compound & symmetry & case & theory & remark & result \\
\hline
(2×1)-reconstructed Si(100) surface with each dimer atom capped by one Cl & - & Al atom (in C4H10AlO; bonded to O and C, and to Cl of the surface) of reacted AlMe2(OiPr) (split into C4H10AlClO (with Cl from the slab, with no bond to the surface) and CH3 (on Si)), adsorbate coverage of 0.85 per nm² & r2SCAN+rVV10 & other products may be lower & d(Al–O) 1.68 Å; d(Al–C) 1.93 Å; Al–Cl(surf) bond length 2.11 Å; height h above the top non-H atom of the adsorbate-free slab 2.9 Å \\
Si2N2O & Cmc21 & Al on Si's site next to Al on Si's site, charge -1, C1 symmetry & RPBE at r2SCAN's lattice & - & Al–O bond length at the defect 1.720 Å \\
clean α-Al2O3(0001) & - & surface Al atom (bonded to 3 O, and to O of the adsorbate; 0.3 Å above the adsorbate-free surface's top heavy atom) beside intact adsorbed Si(OEt)4, adsorbate coverage of 0.73 per nm² & r2SCAN+rVV10 & - & d(Al–O) 1.72 Å; Al–O bond length to the adsorbate 1.91 Å \\
Mo(110)-(2×1)-O (θ = 1/2, 3-fold hollow sites) & - & Al atom (in C4H10AlO; bonded to O and C, and to 2 O of the surface) of reacted AlMe2(OiPr) (split into C4H10AlO (on Mo and O) and CH3 (on Mo)), adsorbate coverage of 0.89 per nm² & r2SCAN+rVV10 & other products may be lower & d(Al–O) 1.79 Å; d(Al–C) 1.93 Å; shortest Al(adsorbate)–O(surface) bond length 1.81 Å; maximum Al–O bond distance to the substrate 1.82 Å; height h above the top non-H atom of the adsorbate-free slab 1.4 Å \\